Within SG4, orthorhombic Ti₅ReMo₂ [#25] is found to have a density of states within about 0.4 eV of the Fermi level of 1.379 states/eV per atom and an energy of mixing from Ti5Mo3 and Ti5Re3 in the Pmm2 structure of 1.336 meV/atom.
Within PBEsol, monoclinic Fe₆Sn [#12] is found to have a density of states within about 0.4 eV of the Fermi level of 0.825 states/eV per atom, a spin polarisation near the Fermi level of -5.45 % and a largest spin moment on one atom of 2.394 μB.